DFT results

r²SCAN gives Nb replacing Zr in monoclinic ZrO2 a QTAIM charge of the Nb atom with the defect in the +1 charge state of 2.88 e, a QTAIM charge of the Nb atom with the defect in the 0 charge state of 2.53 e and a QTAIM charge of the Nb atom with the defect in the -1 charge state of 2.16 e.

r²SCAN gives Nb replacing La in hexagonal La2O3 a QTAIM charge of the Nb atom with the defect in the +2 charge state of 2.77 e, a QTAIM charge of the Nb atom with the defect in the +1 charge state of 2.38 e, a QTAIM charge of the Nb atom with the defect in the -1 charge state of 1.51 e and a QTAIM charge of the Nb atom with the defect in the -2 charge state of 1.37 e.

HSE gives Nb on W's site beside N on S's site in free-standing monolayer 2H-WS2 (remark: such sites, shapes and spins missed their lab check) a QB(Nb) at q = -2 of 1.79 e, a nearest-neighbor N–W distance in charge state -2 of 1.99 angstrom and a QB(N) at q = -2 of -1.33 e.

r2SCAN+rVV10 predicts that Nb on Sn's site in α-SnO in P4/nmm has a QTAIM charge of the Nb atom with the defect in the +2 charge state of 2.17 e.